Calculations on an O vacancy in amorphous Ga-Zn oxide (Ga:Zn = 1:5) (mean over sites) with HSE06 (relaxed in HSE06) (remark: a learned potential made the glass; not checked against measurements; the RPA puts such levels lower in energy) yield a transition level below conduction band (+2/0) of 0.39 eV, a transition level below conduction band (+2/0, after any downhill hop at each charge) of 0.18 eV and a transition level below conduction band (+2/0, with both charges kept at one site) of 0.46 eV.
With ωB97M-V//ωB97X-D3(BJ), we obtain for gas-phase elimination of an atomic chlorine anion from RuCl2(NH2)⁻ to leave RuCl(NH2) (remark: not checked against measurements) a dissociation energy at 0 K of 2.15 eV.